the reactant complex of the gas-phase reaction MoCl5 + Si(NH2)4 → Mo(NHSi(NH2)3)Cl4 + HCl, doublet; second reactant: a molecular model of an amino group; surface modeled: silicon nitride / PW6B95-D3(BJ)//ωB97X-D3(BJ) (remark: not checked against measurements) / relative enthalpy ΔH at 298 K (isolated reactants taken as zero) -114.3 kJ mol⁻¹